DFT results

Compound, Symmetry, Theory, Result
Ag6OF4, No. 9, DFT-r2SCAN, mean Bader basin volume V_Bader of Ag 17.7 Å^3; mean Bader basin volume V_Bader of O 12.0 Å^3; mean Bader basin volume V_Bader of F 12.5 Å^3
C22H16Cd3N30S6, No. 2, r2SCAN+rVV10, in-plane conduction-band effective mass 11 m_0; density of states effective mass for electrons 8.8 m_0; effective conduction band density of states (300 K) 6.6e+20 per cm³; energy separation between the two lowest conduction bands 0.01 eV; effective mass of a hole (m*h) 24 m_0; mh* (∥ layers) 25 m_0
BaSrZn2Ge2, No. 164, DFT-r2SCAN, number of 5p electrons per barium atom in filled states 6.0; band center ε_5p − EF of occupied Ba states -13.85 eV; number of 3d electrons per zinc atom in filled states 10; band center ε_3d − EF of occupied Zn states -7.49 eV; number of 4s electrons per germanium atom in filled states 1.7; band center ε_4s − EF of occupied Ge states -8.26 eV
La2Ni3RhSb4, No. 115, DFT-r2SCAN, bare intraband plasma frequency ħω_p 3.48 eV; lowest bare plasma energy over all polarisations 2.73 eV; lowest plasmon energy 14.92 eV; solar absorptance αs (opaque) 46 %; daylight transmission at 10 nm thickness 30 %; spectral width of the hyperbolic regime 0.00 eV
K2LiCoF6, No. 71, r2SCAN+U, elastic shear modulus 24.5 GPa; elastic modulus (E) 64.2 GPa; Poisson's ratio ν 0.31; ρ 3.42 g/cm³; bulk modulus (K) 55.7 GPa; universal anisotropy index A^U 2.4
C6H9Br2IN2, P-1, r2SCAN+rVV10, elastic shear modulus 4.7 GPa; elastic modulus (E) 12.6 GPa; Poisson's ratio ν 0.33; ρ 2.59 g/cm³; bulk modulus (K) 11.8 GPa; universal anisotropy index A^U 4.1
Ba2PtF6, Cmce, DFT-r2SCAN, effective hole mass parallel to b 5.0 m_0; effective hole mass along the crystallographic c axis 5.1 m_0
C7H3NO6U, No. 19, r2SCAN+rVV10, number of 6d electrons per uranium atom in filled states 1.7; barycentre of the filled part of the U 6d band referenced to the valence band edge Ev -3.09 eV; number of 5f electrons per uranium atom in filled states 2.6; barycentre of the filled part of the U 5f band referenced to the valence band edge Ev -1.27 eV; number of 2p electrons per carbon atom in filled states 2.5; barycentre of the filled part of the C 2p band referenced to the valence band edge Ev -4.70 eV
C22H29BO4, No. 1, r2SCAN+rVV10, number of 2p electrons per carbon atom in filled states 2.9; barycentre of the filled part of the C 2p band referenced to the valence band edge Ev -4.71 eV; number of 1s electrons per hydrogen atom in filled states 0.7; barycentre of the filled part of the H 1s band referenced to the valence band edge Ev -5.05 eV; number of 2p electrons per boron atom in filled states 1.2; barycentre of the filled part of the B 2p band referenced to the valence band edge Ev -4.82 eV
LaMg6Sn6, Immm, DFT-r2SCAN, D(EF) 0.34 per eV per atom
K2TlBiF6, No. 146, r2SCAN shifted to the HSE06 gap + SOC, "ordinary-ray index of refraction at a wavelength of 589 nm 1.67; n (E ∥ c, λ = 589 nm) 1.66"
Mg6CuIn, No. 139, DFT-r2SCAN, V/N 20.7 Å3/atom
AgNpH2Cl8, No. 2, r2SCAN+rVV10, net magnetic moment μ 0.00 μB per atom
RbLaCdSe3, No. 63, r2SCAN+rVV10, mean Bader basin volume V_Bader of Rb 29.1 Å^3; mean Bader basin volume V_Bader of La 21.9 Å^3; mean Bader basin volume V_Bader of Cd 20.7 Å^3; mean Bader basin volume V_Bader of Se 39.4 Å^3
K3Sm3HfS8, No. 166, r2SCAN+rVV10, mean Bader basin volume V_Bader of K 21.3 Å^3; mean Bader basin volume V_Bader of Sm 17.8 Å^3; mean Bader basin volume V_Bader of Hf 12.5 Å^3; mean Bader basin volume V_Bader of S 33.5 Å^3
KAu3Sn3, No. 59, DFT-r2SCAN, number of 3p electrons per potassium atom in filled states 6.0; band center ε_3p − EF of occupied K states -14.83 eV; number of 5d electrons per gold atom in filled states 9.7; band center ε_5d − EF of occupied Au states -4.88 eV; number of 5s electrons per tin atom in filled states 1.7; band center ε_5s − EF of occupied Sn states -7.17 eV